FeCo₃ (Pm-3m, no. 221) was studied in MACE-MPA-0 (machine-learned potential), where its energy of formation equals 0.0 eV per atom.
Within PET-OMat-S (machine-learned potential), Cd₂ZnS₂Se (I-4m2, no. 119) (-1% isotropic strain within the (001) plane) is found to have a lowest optical phonon at the zone centre (negative if imaginary) of 42.96 cm⁻¹.
CdSn₃Te₄ (P-43m, no. 215) was studied in GGA-PBEsol, where its lowest optical phonon at the zone centre (negative if imaginary) equals -30.28 cm⁻¹.
Within GFN1-xTB (tight binding), rock-salt TiC (Fm-3m, no. 225) is found to have a shear modulus (Hill average) of 140.5 GPa, a Young's modulus (Hill average) of 359.7 GPa, an elastic constant C11 of 463.6 GPa, an elastic constant C12 of 177.4 GPa, an elastic constant C44 of 138.8 GPa and a Poisson's ratio (Hill average) of 0.280. As measured, TiC (Fm-3m) has a shear modulus of 182 GPa (cubic, polycrystal, 293 K, isotropic average from single-crystal data), a Young's modulus of 430 GPa (whisker), a C11 of 513 GPa (single crystal, 298 K), a C12 of 113 GPa (cubic, single crystal, 298 K), a C44 of 175 GPa (cubic, single crystal, 298 K) and a Poisson's ratio of 0.19 (face centered cubic).